Formula; Space group; System; Theory; Remark; Result; measured
CuNi; P-6m2, #187; at the lattice parameters of NiPt; r2SCAN; doubtful; "DOS within ~0.2 eV of EF 0.989 states/eV per atom; spin polarization near EF -61.77 %"; -
Hg3AuO2; Pmma, #51; -; PBE+D3(BJ); -; DOS within ~0.4 eV of EF 0.341 states/eV per atom; -
W3Nb; P4/mmm, #123; -; LDA; -; "DOS within ~0.2 eV of EF 0.376 states/eV per atom; average electron speed at the Fermi level 8.288 10⁵ m/s"; -
β-quartz silica; -; -; PBE; -; εs 4.5; SiO2 (amorphous, vitreous silica): static permittivity = 4
Ga4Te2SeS; P3m1, #156; under biaxial strain of +2.4% in the (0001) plane; PBE+D3(BJ); -; lowest zone-center optical phonon frequency (negative if imaginary) 21.91 1/cm; -
antiperovskite RhFe3N; -; +1% biaxial strain parallel to (001), zero out-of-plane strain; PBEsol; -; "DOS within ~0.2 eV of EF 1.052 states/eV per atom; spin polarization near EF -21.27 %; largest atomic spin magnetic moment 2.467 μB; strain energy per atom 3.089 meV/atom; mean biaxial stress (tension positive) 4.619 GPa"; -
fcc nickel; -; -; r2SCAN; -; "DOS within ~0.2 eV of EF 1.228 states/eV per atom; average electron speed at the Fermi level 3.569 10⁵ m/s; spin polarization near EF -76.89 %; largest atomic spin magnetic moment 0.814 μB"; ordered moment = 0.6 μB (fcc, for Ni, 0 K, neutron diffraction)
TlGaSeTe; P4mm; -; LDA; -; "DOS within ~0.2 eV of EF 0.408 states/eV per atom; average electron speed at the Fermi level 6.471 10⁵ m/s"; -
ZnPbSe2; P-6m2, #187; at 0.5 GPa; rev-vdW-DF2; doubtful: the gap is so narrow that the bands may be crossed or inverted; calculated smallest valence-to-conduction band gap at the same k-point 0.181 eV; -
BiAuCa; F-43m, #216; -; PBE+D3; -; DOS within ~0.2 eV of EF 0.123 states/eV per atom; -
AlInSc4N6; C2/m, #12; under uniaxial strain of -2% in the [001] direction; PBE; -; "a 16.30 Å; lattice constant b 3.202 Å; unit-cell edge length c 5.410 Å; volumetric mass density 5.041 g/cm³; average nearest-neighbor distance 2.171 Å; shortest Sc–neighbor distance in the first coordination shell 2.158 Å"; -
NiAl3 (nickel trialuminide); R-3m, #166; -; AM05; -; volume 14.1 Å³ per atom; -
V3NbO8; Cmmm, #65; -; HSE03; -; magnetization M 0.33 μB per atom; -
GaAlNP; P3m1; -3% biaxial strain in the (0001) plane; LDA; -; "strain energy per atom 20.66 meV/atom; mean biaxial stress (tension positive) -7.778 GPa"; -
Na4TiCrO6; C2/c; -; PBE+U; -; volume 11.2 Å³ per atom; -
Al2NP; P3m1, #156; +1.5% biaxial strain parallel to (0001), zero out-of-plane strain; r2SCAN; -; "strain energy per atom 5.765 meV/atom; mean biaxial stress (tension positive) 3.971 GPa"; -